First-principles data

Calculations on the (10-10) surface of CaMgSc2Zn4 (R-3m) (4.1 Å film) with r2SCAN yield a mean distance to the closest neighbouring atom of 2.757 Å, a slab thickness d between the centres of the outermost atoms of 4.151 Å and a shortest interatomic distance d_min of 2.649 Å.

Calculations on TaSrBa2O6 (C2/m, monoclinic) with LDA (remark: doubtful: it includes the strain energy of another functional's geometry) yield a heat of formation of -3.2 eV/atom.

Calculations on SrMg2Al2N4 (Cm) with HSE06 yield a lattice parameter along the a axis of 11.62 Å, a b-axis length of 3.311 Å, a c lattice constant of 8.157 Å, a density of 3.704 g/cc, a mean distance to the closest neighbouring atom of 2.011 Å and an average nearest-neighbor distance around Sr (CN = 6) of 2.770 Å.

With PBEsol, we obtain for a V_Si^0 center (next to 2 Ge and 2 Si) in Ge2SiC (Pm, monoclinic) (24-atom cell, from the pure elements) an E_f of 1.0 eV.